Simulation summary

Crystal & Symmetry & System & Functional & Remark & Calculated band gap [eV] \\
\hline
SrCaTi2O6 & I-42m & +3% shear strain between [100] and [001] & B3LYP & - & 4.14 \\
Ni2InSb & P2_1 & at a pressure of 16 GPa & r2SCAN & - & 0.00 \\
FePd2Pt & Fmmm & alternating spin-up and spin-down (100) planes & PBE & - & 0.00 \\
Ge2ScSb3Se8 & C222 & - & PBEsol & doubtful: the gap is so narrow that the bands may be crossed or inverted & 0.13 \\
CuGaSiO4 & I212121 & at 3 GPa & rev-vdW-DF2 & - & 0.43 \\
In2AlAs3 & P3m1 & - & PBEsol & - & 0.17 \\
Cs2GeF6 & Fm-3m & - & PBE+D3(BJ) & - & 6.06 \\
half-Heusler YNiBi & F-43m & +1.5% biaxial strain in the (001) plane & GW (G₀W₀@PBE) & - & 0.67 \\